First-principles data

HSE06 gives C_O point defect close to the interface of amorphous SiO$_{2}$ on amorphous InGaZnO$_{4}$ (within non-crystalline SiO$_{2}$, 1.2 Å from interface no. 1) (remark: one site in one model; a metastable level; this method missed its lab check) an E$_{t}$ − E$_{v}$ (+1/0), a-InGaZnO$_{4}$ of 1.89 eV.

HISS predicts that a Ga vacancy containing 3 extra H near the interface of an amorphous Al$_{2}$O$_{3}$ film on amorphous InGaZnO$_{4}$ (within non-crystalline InGaZnO$_{4}$, 2.2 Å from interface no. 1) (remark: one site in one model; the passivant doesn't stay bonded at the defect; the defect moves or rebonds away from this site; includes a wider rearrangement of the stack; its depth differs with its charge; the same calculation in HSE06 missed its lab check) has an E$_{t}$ − E$_{v}$ (+2/0), a-InGaZnO$_{4}$ of 1.99 eV.